Simulation summary

With PBEsol, we obtain for a (0 1 0) slab of W4Mo (No. 69) (4.5-Å-thick slab) (remark: doubtful) a density of electronic states g(E) within roughly 0.2 eV on either side of the Fermi level of 1.061 states/eV per atom. Calculations on nitrogen on the oxygen site (next to 1 Ga and 2 Sc) in ScGaO3 (No. 12) (with 16.7% nitrogen) with r2SCANh yield a theoretical E_gap (HOMO-LUMO) of 1.766 eV, a net spin magnetization integrated over the cell of 1 Bohr magnetons and a maximum local spin moment of 0.583 Bohr magnetons.